DFT results

## CmCrPo2O (C2/m)
r²SCAN results
Cm spin moment magnitude (with SOC): 6.18 Bohr magnetons

## FeOsZn (P4/nmm)
r²SCAN results
absolute value of the spin moment μS at the Fe site (SOC included): 2.94 Bohr magnetons

## full-Heusler ScCo2Sn
r²SCAN results
absolute value of the spin moment μS at the Co site (SOC included): 1.31 Bohr magnetons

## Cs2NbI2Cl4 (I4/mmm)
r²SCAN+rVV10 results
absolute value of the spin moment μS at the Nb site (SOC included): 0.63 Bohr magnetons
total spin moment (SOC included): 1.00 μB per formula unit

## Tl2AgCuF8 (P-1)
r²SCAN results
absolute value of the spin moment μS at the Cu site (SOC included): 0.69 Bohr magnetons

## KCuPuSeS2 (P21/m)
r²SCAN+rVV10 results
absolute value of the spin moment μS at the Pu site (SOC included): 4.04 Bohr magnetons
total spin moment (SOC included): 3.96 μB per formula unit

## ZnNi2IrO6 (R3)
r²SCAN+U results
absolute value of the spin moment μS at the Ni site (SOC included): 1.56 Bohr magnetons
absolute value of the spin moment μS at the Ir site (SOC included): 0.91 Bohr magnetons
total spin moment (SOC included): 1.16 μB per formula unit

## Ca2AmSbO6 (Pc)
r²SCAN results
absolute value of the spin moment μS at the Am site (SOC included): 5.20 Bohr magnetons
total spin moment (SOC included): 5.83 μB per formula unit

## HgCrSeO6 (C2)
r²SCAN results
absolute value of the spin moment μS at the Cr site (SOC included): 1.60 Bohr magnetons

## MnRh5Pt2 (I4/mmm)
r²SCAN results
absolute value of the spin moment μS at the Mn site (SOC included): 3.65 Bohr magnetons

## NaTlCuCl6 (C2)
r²SCAN+rVV10 results
absolute value of the spin moment μS at the Cu site (SOC included): 0.59 Bohr magnetons

## Ba3CrHf2O9 (C2/m)
r²SCAN+U results
absolute value of the spin moment μS at the Cr site (SOC included): 1.72 Bohr magnetons

## Ce2Hf2O5S2 (I4/mmm)
r²SCAN results
absolute value of the spin moment μS at the Ce site (SOC included): 0.95 Bohr magnetons
total spin moment (SOC included): 1.98 μB per formula unit

## KTlAgCl6 (C2)
r²SCAN+rVV10 results
absolute value of the spin moment μS at the Ag site (SOC included): 0.40 Bohr magnetons

## UZrS3 (Pnma)
r²SCAN results
absolute value of the spin moment μS at the U site (SOC included): 2.22 Bohr magnetons

## Li2Sr2PuN4 (C2/m)
r²SCAN results
absolute value of the spin moment μS at the Pu site (SOC included): 2.14 Bohr magnetons
absolute value of the spin moment μS at the N site (SOC included): 0.14 Bohr magnetons